Computed values

ScNbO4 (scandium niobium oxide) (P21, #4), neutral interstitial O, 24 atoms per supercell, pure elements as reference; GGA-PBEsol (remark: doubtful: it includes the strain energy of another functional's geometry); formation enthalpy 0.15 eV
β-Si3N4 (P63/m), Ga substituting for Si, 1 in 12; PBE0; calculated highest occupied to lowest unoccupied eigenvalue gap 0.000 eV
GeSiO4 (Pmn21, #31), (1 0 0) surface, film thickness 8.3 Å; PBE0@PBE; calculated band gap 3.74 eV
Au2In4Ag3Sn intermetallic (Amm2, #38); GGA-PBEsol; formation energy per atom -0.03 eV/atom
AlTaO4 (aluminum tantalum oxide) (C2/m, #12), (1 0 0) surface, film thickness 17.4 Å; GGA-PBEsol; IP 7.65 eV
MgCdZn2S4 (magnesium cadmium zinc sulfide) (R3m, #160); PET-OMAD-S (machine-learned potential) (remark: without LO-TO splitting); ω_max(Γ) 382 cm⁻¹
Co3Pd intermetallic (Pm-3m, #221); rSCAN; volume 12.0 Å^3/atom
YSc2InN4 (yttrium scandium indium nitride) (I-4m2, #119), (1 0 0) surface, film thickness 6.9 Å; r²SCAN; CBM depth below vacuum 2.62 eV
La2SSe2 (P-6m2, #187), (11-20) surface, film thickness 4.6 Å; r²SCAN; CBM depth below vacuum 3.32 eV
HfTi3N2 (hafnium titanium nitride) (Amm2, #38), (0 1 0) surface, film thickness 3.5 Å; GGA-PBEsol; WF 3.81 eV
Cr3Si-type Mo3Al; DFT-LDA; mean density of states in a window of roughly ±0.4 eV centred on E_F 0.425 states/eV per atom
Sb2MnFeO6 (R3, #146); PET-OMat-S (machine-learned potential) (remark: not the ground state); maximum phonon frequency at Γ (simulation cell) 604.8 cm⁻¹
ZnO (zinc oxide), N-for-O substitution, doped with 12.5% nitrogen; DFT-LDA (remark: doubtful: the moment doesn't fit the electron count, so bands are partly filled on this k-mesh); total spin moment m_s of the cell 0.589 μ_B; maximum site-projected spin moment 0.269 μ_B
MoP (molybdenum phosphide) (P63/mmc, #194); DFT-LDA; mean density of states in a window of roughly ±0.2 eV centred on E_F 0.433 states/eV per atom; average band velocity magnitude at E_F 5.957 10⁵ m/s
HfZrTi2O8 (hafnium zirconium titanium oxide) (I-4m2, #119); GGA-PBE; formation energy per atom -3.21 eV/atom
wurtzite InSb (P63mc, #186), (11-20) surface, film thickness 9.2 Å; revTPSS; calculated minimum direct band gap 1.165 eV [experimental value: bulk InSb (sphalerite, F-43m): band gap = 0.18 eV (at Γ)]
HfSiC2 (R3m, #160), Al-for-Si substitution, substitution level 1/7; MACE-MPA-0 (machine-learned potential); substitutional energy 0.03 eV
AlGa3Te2Se2 (P3m1, #156); DFT-LDA; volume 26.2 Å^3/atom
bronze-phase TiO2, (0 0 1) surface, film thickness 12.5 Å; PW91 (remark: doubtful: it includes the strain energy of another functional's geometry); surface energy 0.46 J/m2 [experimental value: TiO2 (rutile, P42/mnm): mean surface energy = 2.2 J/m² (calorimetry)]
Ag6InSn (P4/mmm); r²SCAN; a-axis length 5.984 angstrom; c-axis lattice parameter 4.157 angstrom
Fe2Ni (Immm); GGA-PBEsol; mean density of states in a window of roughly ±0.4 eV centred on E_F 0.996 states/eV per atom; spin polarization near the Fermi level -39.76 %; maximum site-projected spin moment 2.571 μ_B
Cr (Im-3m); vdW-DF-cx (remark: doubtful); calculated band gap 0.00 eV [experimental value: band gap = 0 eV (bcc, a metal, no gap)]
Na2CuInP2, (001) film, about 7 Å thick, with Hg for the outermost Na; DFT-LDA; WF 5.29 eV
zinc-blende InP (F-43m), (110) surface, 10.5 Å film; GGA-PBE; calculated minimum direct band gap 1.052 eV [experimental value: bulk InP (F-43m): band gap = 1.34 eV (298 K)]